r²SCAN on HSE06 geometries gives As on Si's site next to interstitial H in alpha-quartz SiO2 [P3221] (charge +1, spin 1/2, about C1 symmetry, nucleus: O with 1 Si at 1.65 Å and 1 As at 1.72 Å, 1.72 Å from the atom with the most spin) (remark: this charge is never the stable one; in a test radical the isotropic part was over 25% off the all-electron value) an a_iso(¹⁷O) of -47.9 MHz and a ¹⁷O anisotropic hfi parameter (A∥ − a)/2 of -7.79 MHz. HSE06-D3(BJ)//r²SCAN+rVV10 with a ωB97M-V cluster correction gives the reaction PH2* + H* → PH* + H2(g) (elimination from an adsorbed fragment; the group's H leaves with the other site's H, and its P atom bonds to that site) at two neighbouring atoms of a step's edge (Si-PH2 and Si-H) on 2×1-reconstructed Si(001) with unrebonded SB steps, otherwise H-terminated (4.73 nm² cell) (remark: not checked against measurements) an energy of reaction to the separated products of 1.29 eV, a ΔE(ads. products), pre-desorption reaction energy of 1.21 eV and a desorption energy E_des (gaseous product) of 0.08 eV. r²SCAN with spin–orbit coupling gives hcp Ru [P63/mmc] (remark: not checked against measurements) a (ρ₀λ)_a, constant mean free path of 5.18 ×10⁻¹⁶ Ω m², a product of bulk resistivity and electron mean free path for current along c, with constant mean free path of 3.85 ×10⁻¹⁶ Ω m² and an orientation-averaged ρ₀λ figure of merit in the constant-mean-free-path approximation of 4.64 ×10⁻¹⁶ Ω m². r²SCAN ΔSCF predicts that a metal with a share of the trapped electrons at interstitial H (charge -1; with two electrons trapped on metals) in amorphous phase of InGaZnO4 (270 K/ps quench) (remark: not checked against measurements; a learned potential made the glass; without the cell's charged background, about 0.2 eV higher per unit of positive charge; some sites may ionize in a larger cell; some sites aren't minima in HSE06; some sites include a lasting rearrangement of the glass; most sites are probably less stable than at charge +1) has a mean In 3d core-level binding-energy shift over 35 In sites (relative to the In mean in the defect-free film) of -0.43 eV, a lower end of the range of In 3d binding-energy shifts ΔE_b at 35 In sites (zero at the In mean of the film without defects) of -0.85 eV, a ΔBE(In 3d) relative to the In mean in the defect-free film (max of 35 In sites) of 0.08 eV, a ΔE_B(In 3d) relative to the In average in the defect-free film (mean of the 15 sites coordinated to 3 O) of -0.32 eV, a ΔE_B(In 3d) relative to the In average in the defect-free film (mean of the 15 sites coordinated to 4 O) of -0.49 eV and a ΔE_B(In 3d) relative to the In average in the defect-free film (mean of the 4 sites coordinated to 5 O) of -0.50 eV. r²SCAN gives a regular Al-O bond near the interface of Al2O3 on As-terminated In0.5Ga0.5As(001) (1.0 Å into the amorphous Al2O3 from interface 1, the upper As-terminated (001) face of In0.5Ga0.5As against Al2O3, total charge 0, reaction: Al-O + HF → Al-F + H-O) (remark: one path at one site in one model; the bonds that change differ from those named; not checked against measurements) an initial-state energy on the reaction path, measured from the bare neutral site and isolated HF of -0.28 eV, an E_TS − E(site⁰) − E(HF, gas) of 0.82 eV and a final-state energy relative to the isolated neutral site and gas-phase HF of -0.01 eV. rev-vdW-DF2//r²SCAN+rVV10 predicts that the reaction Zn(acac)* + F* + Hacac(g) → Zn(acac)2* + HF(g) at a top Zn atom (originally bonded to 4 F and 1 O) on fluorine-passivated wurtzite ZnO(10-10) with 11.9 fluorine atoms per nm² (1.34 nm² cell) (remark: not checked against measurements; crowded by its periodic images; the surface is metastable, as it has a lower form) has a reaction energy of ligand uptake of -0.24 eV. RPBE//r²SCAN+rVV10 predicts that the reaction O(surface) + 2 HBr(g) → 2 Br(surface) + H2O(g) on initially unmodified, bare monoclinic ZrO2(-111) in which 1.5 O per square nanometre have each given way to 2 Br (1.33 nm² cell) (remark: not checked against measurements) has an integral reaction energy at this coverage, averaged from zero coverage of -1.24 eV and a coverage-averaged reaction energy, 0.8 nm⁻² → this coverage of -1.10 eV. transition-state theory on optB88-vdW//r²SCAN+rVV10 gives dichlorobis(cyclopentadienyl)hafnium adsorbed on a full inhibitor layer of aniline (bound by aniline + OH* → C6H6N* + H2O; 4.2 per nm²), less one molecule per cell, on amorphous HfO2 with 6.7 OH per nm² (1.19 nm² cell, gas at 10 Pa) (remark: not checked against measurements; one patch of a glass that a learned potential made; with estimated vibrations) a common logarithm of the fraction of sites occupied by the intact molecule at equilibrium at 250 °C, disregarding reactions of -4.0. r²SCAN+rVV10 gives the etch step (*N)2(*NH)SiF + H2O(g) → (*N)2SiF(OH)···*NH2 (H2O adding across the Si-N back bond (to *NH)) on β-Si3N4(0001) at surface densities of 6.0 F nm⁻² and 6.0 NH nm⁻² (1.50 nm² cell) a μ_⊥(TS) − μ_⊥(initial surface) per cell, positive toward the vacuum of -0.02 e Å and a Δμ_z per cell (surface with adsorbed products − initial surface, z pointing out of the surface) of 0.05 e Å. transition-state theory on rev-vdW-DF2//r²SCAN+rVV10 gives the reaction Mo(PhEt)2 → C16H19Mo* + H* (by C-H scission; Mo(PhEt)2 = bis(ethylbenzene)molybdenum) at a full inhibitor layer of butanethiol (bound by BuSH → C4H9S* + ½ H2; 5.9 per nm²), less one molecule per cell, on bare Mo(110) (1.54 nm² cell, gas at 10 Pa) (remark: not checked against measurements; a structure isn't fully relaxed; an unconfirmed saddle; with estimated vibrations) a log10 of the fraction of impinging molecules that react at 250 °C of -17.5. r²SCAN+rVV10 gives SiHCl3 adsorbed on the clean NiSi(010) surface, indexed in the Pnma setting with b shortest (coverage 0.89 per nm², intact) (remark: not checked against measurements; the thin slab distorts; the surface is metastable, as it has a lower form; at best metastable, as a reacted form is lower in r2SCAN+rVV10) an E_ads (negative for stable adsorption) of -1.48 eV. r²SCAN predicts that the Lomer dislocation in aluminum arsenide [F-43m, cubic] (Burgers vector 1/2⟨110⟩, line along ⟨110⟩, glide plane (001), core structure: 5/7 ring, dipole array with cores 20 Å apart) (remark: not checked against measurements; the crystal between the cell's cores is strongly sheared) has a most acute bond angle at the arsenic core of 93 deg, a max. bond angle, As dislocation core of 127 deg, a minimum relative change in atomic Voronoi volume at the As core, relative to bulk of -10.4 % and a max[(V_Voronoi − V_bulk)/V_bulk] over atoms at the As core of 16.8 %. ωB97M-V/SMD//B3LYP-D4 predicts that TaO(OH)2–OTaO(OH)2 + H2O (aqueous Ta–O cleavage, Ta2O5 cluster model) (3 further explicit waters, in pure water, hydrolysis) (remark: this method missed its lab check; the change with temperature is unreliable; the metal has fewer neighbors than in many solids, so may react far more easily than its film; the metal may hold too few waters; ωB97M-V's barriers on metals are below measured ones; forms with a further bridge, which can be much lower, were left out) has an effective activation Gibbs energy at 80 °C (maximum rise above the lowest preceding minimum, reactants included) of 62.6 kJ mol⁻¹, a decadic logarithm of the Eyring–Polanyi rate per bond in s⁻¹ at 80 °C in neat water of 3.6, an effective activation Gibbs energy at 160 °C (maximum rise above the lowest preceding minimum, reactants included) of 63.1 kJ mol⁻¹ and a decadic logarithm of the Eyring–Polanyi rate per bond in s⁻¹ at 160 °C in neat water of 5.4. r²SCAN+rVV10 with HSE06 band edges predicts that the point defect Sb_S in tungstenite (tungsten disulfide) [P6_3/mmc, hexagonal] (in the growth that favours it most, with chemical potentials relative to the elements of 0 eV for Sb and -1.37 eV for S) (remark: not converged with the cell's size; not checked against measurements) has a defect formation energy at the valence band maximum (q = -1) of 1.78 eV and a ΔH_f (E_F = E_VBM + E_g/2) of 0.99 eV. HSE06 on r²SCAN geometries predicts that the metal atom (of those within 4 Å) whose 1s level changes most at interstitial H (charge +1) in amorphous In-Zn oxide (In:Zn = 2:1) (remark: such values missed their lab check; a learned potential made the glass; some sites include a lasting rearrangement of the glass) has a site-averaged magnitude of the ⁶⁷Zn NMR quadrupolar coupling C_Q (4 such Zn sites) of 16.3 MHz, a smallest absolute ⁶⁷Zn quadrupole coupling constant C_Q among 4 sites occupied by Zn of 12.0 MHz, a max abs(C_Q) of ⁶⁷Zn over 4 sites where the atom is Zn of 20.3 MHz and a site-to-site variation in the absolute ⁶⁷Zn quadrupole coupling constant C_Q (1σ, 4 zinc sites) of 3.4 MHz. ωB97M-V//ωB97X-D3(BJ) predicts that gaseous VO(OiPr)3 (name: triisopropoxooxovanadium) has an O 2p character of the orbital vacated on vertical ionization of 78 %, a C 2p character of the orbital vacated on vertical ionization of 17 % and a root-mean-square (RMS) radius of the orbital from which the electron is removed in vertical ionization of 2.4 Å.